First-principles data

Task: estimate the BEEF-vdW result for InY2RbS4 (P-6m2).
Answer: Debye temperature (elastic) 273.1 K

Task: estimate the r²SCAN result for AlYO3 (Imma) (uniaxial [100] strain of -3%).
Answer: a-axis lattice constant 5.047 Å, cell length b 7.480 Å, c 5.267 Å, theoretical density 5.474 g/cc, average nearest-neighbor distance 1.947 Å and shortest Y–X distance (X in the first shell) 2.235 Å
In the lab, unstrained AlYO3 (perovskite, Pnma) shows a density of 5.35 g/cm³ (from unit-cell volume).

Task: estimate the LDA result for B6P (R-3m) (under 5 GPa).
Answer: volume 8.3 Å3/atom

Task: estimate the LDA result for Al3Pd4La (R-3m).
Answer: enthalpy of formation -0.89 eV atom⁻¹

Q: What does PET-OMat-S (machine-learned potential) give for ZnNi2Sc3 (P4/mmm) (remark: without LO-TO splitting)?
A: The maximum zone-center phonon frequency (no LO-TO splitting) is 255 cm⁻¹.

Q: What does r²SCAN give for AlGaCu2Te4 (I-4)?
A: The hole conductivity effective mass (directional harmonic mean) is 0.247 m_0.

Q: What does HSE06 give for Zn2Zr3Hf (P4mm)?
A: The density of electronic states g(E) within roughly 0.2 eV on either side of the Fermi level is 0.646 states/eV per atom, the Voigt–Reuss–Hill shear modulus is 60.62 GPa, the VRH-averaged elastic modulus E is 152.8 GPa, the second-order elastic constant C11 is 181.7 GPa, the second-order elastic constant C12 is 48.91 GPa and the second-order elastic constant C13 is 88.22 GPa.

Task: estimate the optB88-vdW result for Ta4AsP7 (P1) (remark: doubtful: it includes the strain energy of another functional's geometry).
Answer: enthalpy of formation -0.65 eV atom⁻¹

Q: What does r²SCAN give for AlIn3AsP3 (Pmm2)?
A: The volume is 25.0 Å3/atom.

Task: estimate the vdW-DF2 result for Zn2AgY3 (P4/mmm).
Answer: volume 24.6 Å3/atom

Q: What does SCAN give for Nb3Au (Pm-3n)?
A: The density of electronic states g(E) within roughly 0.4 eV on either side of the Fermi level is 1.137 states/eV per atom.

Task: estimate the HSE06 result for AuPd3 (I4/mmm) ((100) in-plane biaxial strain of -2.25%).
Answer: lowest zone-center optical phonon frequency (negative if imaginary) 115.4 cm⁻¹

Task: estimate the PBEsol result for SnAu2S3 (Cc).
Answer: hole conductivity effective mass (directional harmonic mean) 0.900 m_0, Voigt–Reuss–Hill shear modulus 9.45 GPa, VRH-averaged elastic modulus E 25.40 GPa, polycrystalline Poisson's ratio ν (Hill average) 0.343 and polycrystalline longitudinal elastic wave velocity vl 2.315 km s⁻¹

Task: estimate the r²SCAN result for NbWGeC3 (P3m1).
Answer: density of electronic states g(E) within roughly 0.2 eV on either side of the Fermi level 0.403 states/eV per atom

Q: What does optB88-vdW give for RuSc6P2 (P-62m)?
A: The enthalpy of formation is -0.92 eV atom⁻¹.

Task: estimate the OFR2 result for In6Ni2CuPd3 (R-3).
Answer: density of electronic states g(E) within roughly 0.4 eV on either side of the Fermi level 0.423 states/eV per atom